First-principles data

Compound  System  Functional  Remark  Result
NF3 adsorbed at the fluorinated (10-10) face of wurtzite ZnO, 11.9 F per square nanometre  molecular adsorption, coverage 0.75 nm⁻²  HSE06-D3//r2SCAN+rVV10  not checked against measurements; the surface is metastable, as it has a lower form; at best metastable, as a reacted form is lower in r2SCAN+rVV10  adsorption energy (negative if bound) -0.15 eV
H2S/a-HfO2 (6.7 F nm⁻²)  molecular adsorption, coverage 0.84 nm⁻²  HSE06-D3//r2SCAN+rVV10  not checked against measurements; one small patch, and a learned potential made the glass; the surface is metastable, as it has a lower form  adsorption energy (negative if bound) -0.90 eV
AlMe2Cl adsorbed on bare hexagonal La2O3(0001)  coverage 0.83 per nm², intact  RPBE-D3//r2SCAN+rVV10  not checked against measurements; counts from the monomer, though the vapour can be largely dimers  adsorption energy (negative if bound) -2.26 eV
HF on hydroxylated rutile SnO2 (110) with 4.7 on-top OH and 4.7 bridging OH groups per nm²  molecular adsorption, coverage 0.78 nm⁻²  rev-vdW-DF2//r2SCAN+rVV10  not checked against measurements; partly dissociated, with a bond stretched by over 18%; depends on the slab's thickness  adsorption energy (negative if bound) -0.63 eV
Ru(10-11) slab with adsorbed cyclo[C(CH(CH3)2)CH2CH2C(CH3)CHCH]  -  rev-vdW-DF2  this method missed its lab check; some starts fell apart, so it may be short-lived  adsorption energy E_ads (negative = bound) -2.93 eV; formation energy w.r.t. CH4(g) + H2(g) 5.74 eV
C6H6/TiSi(210) (Si termination, lattice parameters b < c < a)  -  r2SCAN+rVV10//rev-vdW-DF2  the same calculation in rev-vdW-DF2 missed its lab check  adsorption energy E_ads (negative = bound) -0.69 eV; formation energy w.r.t. CH4(g) + H2(g) 6.58 eV
HfCp(NMe2)3 adsorbed on Mo(110), with half a layer of O in threefold hollows (2×1)  molecular adsorption, coverage 0.89 nm⁻²  vdW-DF2  not checked against measurements; at best metastable, as a reacted form is lower in r2SCAN+rVV10  adsorption energy (negative if bound) -0.96 eV
Hf(OEt)4 adsorbed on bare Co(0001)  coverage 0.68 per nm², intact  vdW-DF2  the same calculation in r2SCAN+rVV10 missed its lab check; counts from the monomer, though the vapour can be largely dimers  adsorption energy (negative if bound) -1.14 eV
Ru(CO)4 adsorbed on Ru/Si-terminated CsCl-type RuSi(110)  -  RPBE//rev-vdW-DF2  the same calculation in rev-vdW-DF2 missed its lab check  adsorption energy E_ads (negative = bound) -1.85 eV; formation energy ΔE_f with respect to solid ruthenium and gaseous CH4, H2O and H2 7.00 eV
AlMe3 adsorbed on AlN(10-10), with one NH2 on each top Al and one H on each top N  coverage 1.08 per nm², intact  RPBE-D3//r2SCAN+rVV10  not checked against measurements; counts from the monomer, though the vapour can be largely dimers  adsorption energy (negative if bound) -1.32 eV
BF3 on the clean rutile TiO2(110) surface  molecular adsorption, coverage 0.87 nm⁻²  ωB97M-V//r2SCAN+rVV10  not checked against measurements; depends on the slab's thickness; at best metastable, as a reacted form is lower in r2SCAN+rVV10  adsorption energy (negative if bound) -1.11 eV
HF adsorbed on the Si-terminated Mo3Si(110) surface  -  RPBE//rev-vdW-DF2  the same calculation in rev-vdW-DF2 missed its lab check  adsorption energy E_ads (negative = bound) -0.01 eV